DFT results

compound, space group, case, lab value, functional, result
Pt4CuSb3, Pbam, -, -, r2SCAN+rVV10, magnetization M 0.0 μB/atom
Zr2Ta8Mn9, I4/mmm, -, -, r²SCAN, magnetization M 0.0 μB/atom
CrAl4C4, P63/mmc, -, -, r²SCAN, modulus of elasticity in shear 111 GPa; elastic modulus (E) 274 GPa
dicobalt nitride, Pn-3m, -, Co2N (Pnnm): density = 7.66 g/cm³ (X-ray density), r²SCAN, density 6.10 g/cm3; decomposition energy (negative if stable) 318 meV atom⁻¹; energy of cohesion 4.43 eV atom⁻¹; electronic density of states at the Fermi level N(EF) 0.21 per eV per atom
Cr2WO5, C2/c, -, -, r2SCAN+U, density 7.14 g/cm3; decomposition energy (negative if stable) 77 meV atom⁻¹
KSrTiRuO6, F-43m, -, -, r2SCANh, formation enthalpy -2.4 eV atom⁻¹
Cu3MoO3, C2/m, NSP calculation, -, r²SCAN, formation enthalpy -1.1 eV atom⁻¹
CaMnBeP2, P3m1, -, -, r²SCAN, formation enthalpy -0.9 eV atom⁻¹
AgHg6InSi4O4F24, P1, -, -, r²SCAN, density 7.02 g/cm3; decomposition energy (negative if stable) 42 meV atom⁻¹; energy of cohesion 3.83 eV atom⁻¹
MnGa3As4(211) surface, P-43m, -, -, r²SCAN, specific surface energy 0.8 J/m²
MoCr2Al8, C2/m, no spin, -, r²SCAN, bulk modulus B 146 GPa
Na3TbHfO5, P2/c, -, -, r²SCAN, density 6.19 g/cm3; decomposition energy (negative if stable) 19 meV atom⁻¹